Calculated properties

Ni diffusion along the [1-210] symmetric tilt boundary with a (10-12) boundary plane in hcp Ru; RPBE (remark: the same calculation in r2SCAN missed its lab check); Ni_Ru–V_Ru pair migration barrier along [1-210]: 2.35 eV; Ni_Ru–V_Ru pair migration barrier along [10-1-1]: 2.44 eV; Ni interstitial/interstitialcy migration energy, [1-210] direction: 0.70 eV